DFT results

Calculations on a (110)-oriented surface of Pd₅AgZn₄ [P4/mmm] (film 8.2 angstroms in thickness) with r²SCAN (remark: doubtful) yield an electronic density of states near the Fermi level (within about 0.2 eV) of 0.303 states/eV per atom. Calculations on Y substituting for Hf (site 4 of 4) in Hf7C3 [R-3m] (1 in 28) with r2SCAN+SOC (remark: doubtful: it includes the strain energy of another functional's geometry) yield a substitution energy of 1.04 eV. With r²SCAN, we obtain for a neutral Ge vacancy (site 1 of 2) in BaIr4Ge6 [I-42m] (33-atom cell) an electronic density of states near the Fermi level (within about 0.4 eV) of 0.261 states/eV per atom. Calculations on a substitutional N impurity at the B site (N_B) (3-fold site) in MgCrFe₂B₄ [Pmmm] (substitution level 1/16) with HSE yield an electronic density of states near the Fermi level (within about 0.4 eV) of 0.175 states/eV per atom, a spin polarisation in the vicinity of the Fermi level of -17.17 %, a net spin magnetization integrated over the cell of 27.04 μ_B and a maximum local spin moment of 2.596 μ_B.